First-principles data

crystal  symmetry  system  method  remark  result
Cu-Al compound Cu₃Al  No. 139  Pd_{Cu} center (site 2 of 2), 16.7% Pd-doped  vdW-DF-cx  -  mean density of states in a window of roughly ±0.4 eV centred on EF 0.313 states/eV per atom
Co-Ag-Al compound Co₂AgAl₄  No. 166  (11-20) surface, d_slab = 5.6 Å  DFT-PBEsol  -  vacuum work function 4.3 eV
WMoSSe₃  No. 26  nanosheet, 3-layer slab  rVV10  doubtful  conduction band minimum below the vacuum level 4.7 eV
Ir-Ni compound IrNi₅  No. 38  (0 1 0) surface, d_slab = 3.8 Å  DFT (LDA)  -  mean density of states in a window of roughly ±0.2 eV centred on EF 1.899 states/eV per atom; spin polarisation in the vicinity of the Fermi level -50.02 %; maximum local spin moment 0.952 μB